{"compound": "Ba2Au2Bi3", "space_group": "C2/m", "system": "197Au Mössbauer spectrum", "method": "r2SCAN+rVV10", "QS(Au) [mm/s]": 0.60, "Vzz at the Au nucleus [×10²¹ V/m²]": 5.64, "asymmetry parameter of the electric field gradient at Au": 0.09}
{"compound": "Pd12Ag3Au", "space_group": "P4/mmm", "system": "197Au Mössbauer spectrum", "method": "DFT-r2SCAN", "QS(Au) [mm/s]": -0.03, "Vzz at the Au nucleus [×10²¹ V/m²]": -0.29, "asymmetry parameter of the electric field gradient at Au": 0.00}
{"compound": "Cu6AuZn12", "space_group": "R-3", "system": "Au-197 Mossbauer data", "method": "DFT-r2SCAN", "QS(Au) [mm/s]": 0.23, "Vzz at the Au nucleus [×10²¹ V/m²]": 2.12, "asymmetry parameter of the electric field gradient at Au": 0.00}
{"compound": "C2H8AuBrN4S2", "space_group": "C2/c", "system": "197Au Mössbauer spectrum", "method": "r2SCAN+rVV10", "QS(Au) [mm/s]": -6.23, "Vzz at the Au nucleus [×10²¹ V/m²]": -56.1, "asymmetry parameter of the electric field gradient at Au": 0.54}